Calculated properties

Within r²SCAN, an O atom (bonded to 2 In and 1 Zn; 3.01 Å from the defect) at an O vacancy (charge 0; the missing O was bonded to 2 In and 1 Zn; nearest metals Zn at 1.7 Å, In at 1.8 Å, In at 2.3 Å, Ga at 3.2 Å and Ga at 3.2 Å) in amorphous InGaZnO4 (cooled at 270 K/ps) (remark: not checked against measurements; a learned potential made the glass; with the core hole its sign may differ) is found to have an O 1s binding energy shift in the initial-state approximation, relative to the O mean in the pristine film of -0.39 eV and an initial-state chemical shift of the O 1s XPS binding energy from the same atom's defect-free value of 0.10 eV.